Calculations on Ga<sub>4</sub>CO<sub>4</sub> (space group Cmc2<sub>1</sub>) with r²SCAN yield a single-axis rms displacement u<sub>rms</sub> (Ga, 0 K) of 0.037 Å, a single-axis rms displacement u<sub>rms</sub> (C, 0 K) of 0.050 Å and a single-axis rms displacement u<sub>rms</sub> (O, 0 K) of 0.057 Å.
With r²SCAN, we obtain for B<sub>2</sub>SeS<sub>2</sub> (space group I4<sub>1</sub>md) (at 600 K) a lattice heat conductivity of 7.5 W/m-K, an isotopically pure lattice thermal conductivity of 7.8 W/m-K, a phonon thermal conductivity for a grain size of 100 nm of 4.5 W/m-K, a phononic thermal diffusivity of 3.2 mm²/s, an isochoric heat capacity per unit volume of 2.37 MJ/(m³ K) and a heat-capacity-weighted anharmonic linewidth-to-frequency ratio in percent of 1.4.
Calculations on SrFe<sub>2</sub>(SO<sub>3</sub>)<sub>4</sub> (space group P2/m) (at 600 K) with r2SCAN+U yield a median MFP of heat-carrying phonons of 9.0 nm, a median velocity of the phonons responsible for heat conduction of 3.0 km s⁻¹ and a median phonon lifetime (heat-carrying modes) of 2.8 ps.
With r²SCAN, we obtain for EuZrS<sub>3</sub> (space group Pnma) (at 300 K) an ω at 50% κ<sub>ph</sub> accumulation of 47 cm⁻¹ and an ω at 90% κ<sub>ph</sub> accumulation of 158 cm⁻¹.
With r²SCAN, we obtain for AuPO<sub>4</sub> (space group C2/c) (at 300 K) a median MFP of heat-carrying phonons of 73 nm, a median velocity of the phonons responsible for heat conduction of 2.6 km s⁻¹ and a median phonon lifetime (heat-carrying modes) of 26 ps.
Calculations on Lu<sub>2</sub>W<sub>3</sub>O<sub>12</sub> (space group C2/c) with r²SCAN (remark: without LO-TO splitting) yield an ω<sub>max</sub>(Γ) of 952 cm⁻¹.
Calculations on W<sub>2</sub>C (space group P-31m) with PBEsol+SOC yield a relative increase in electrical resistivity with temperature at 300 K of 0.38 % per K, a volume resistivity at 77 K of 8.4 μΩ·cm, a lowest 8 nm nanowire resistivity among the three axes at 300 K of 59 μΩ·cm, a current-weighted average electron MFP ⟨ℓ⟩ at 300 K of 2.4 nm, a Drude relaxation time at 300 K of 4.9 fs and an electronic heat conductivity λ<sub>e</sub> at 300 K by the Wiedemann–Franz–Lorenz law of 15 W/m-K.
Calculations on MgV<sub>2</sub>O<sub>2</sub>F<sub>8</sub> (space group C2/m) (at 300 K) with r2SCAN+rVV10 yield a cubic-to-harmonic force ratio in percent at classical thermal displacements of 17, a 4ph percentage of the scattering rate of heat-carrying modes of 26 and a Wigner coherence term as a percentage of total κ<sub>L</sub> of 18.